{"compound": "bare Ru(0001)", "system": "reaction [C6H17N2Si]* + Ru(dmbd)(CO)3 → [C6H17N2Si]Ru(dmbd)(CO)2* + CO (Ru(dmbd)(CO)3 = tricarbonyl(2,3-dimethylbutadiene)ruthenium) at a full inhibitor layer of bis(dimethylamino)dimethylsilane (bound by SiMe2(NMe2)2 → SiC6H17N2* + ½ H2; 1.9 per nm²), 1.57 nm² cell", "method": "rev-vdW-DF2//r2SCAN+rVV10", "remark": "not checked against measurements", "ΔE_rxn (separated reactants → adsorbed products) [eV]": 0.87, "E(separated products) − E(separated reactants) [eV]": 1.04}